[r2SCAN] Ti5Si3 [P63/mcm], Hf migration by the vacancy mechanism, on Ti's site, paired with a vacancy of Ti (remark: a structure wasn't relaxed in its final electronic state): local magnetic moment on Hf in the most stable configuration = 0 μB, ground-state relaxation volume = -1.5 Å3, shortest Hf-Si distance in the lowest-energy state = 2.62 Å, shortest Hf-Ti distance in the lowest-energy state = 3.15 Å
[r2SCAN] vanadium aluminium carbide (V2AlC) [P63/mmc], substitutional Hf impurity at the vanadium site (Hf_V): Hf magnetic moment = 0 μB, relaxation volume = 9.1 Å3, closest Hf-C contact = 2.17 Å, closest Hf-Al contact = 2.75 Å